PBEsol gives PbSn in F-43m a density of states within about 0.2 eV of the Fermi energy of 0.188 states/eV per atom and an average Fermi velocity of 8.030 10⁵ m/s. r2SCAN gives LiTi₃O₄ in Cmmm (at 5 GPa) a density of states within about 0.2 eV of the Fermi energy of 0.412 states/eV per atom. PBE gives A15 Mo3Ga in Pm-3n (-2% biaxial strain in the (001) plane) a density of states within about 0.2 eV of the Fermi energy of 0.445 states/eV per atom, a ΔE vs. the undeformed cell of 20.02 meV atom⁻¹ and a ⟨σ∥⟩ (tension positive) of -10.60 GPa. rev-vdW-DF2 predicts that MoVTe₄ in P6̄m2 (-1.5% (0001) biaxial strain) (remark: doubtful) has a density of states within about 0.2 eV of the Fermi energy of 0.324 states/eV per atom and a DOS spin polarization near EF of -11.77 %. PBEsol gives Ag3Cu3Al2 in R-3m (remark: doubtful: the k-mesh, or the interpolation on it, may be too coarse) a density of states within about 0.2 eV of the Fermi energy of 0.281 states/eV per atom. PBEsol gives Cs₂TlVF₆ in Fm3̄m (remark: doubtful: the average over energy may be far from the value at the Fermi level itself, and can even change the other way) a density of states within about 0.2 eV of the Fermi energy of 0.764 states/eV per atom. PBEsol predicts that NbMoN2 in P-6m2 (at 2.5 GPa) has a density of states within about 0.2 eV of the Fermi energy of 0.385 states/eV per atom. PBEsol gives ScNbSn4 in F222 a density of states within about 0.2 eV of the Fermi energy of 0.407 states/eV per atom.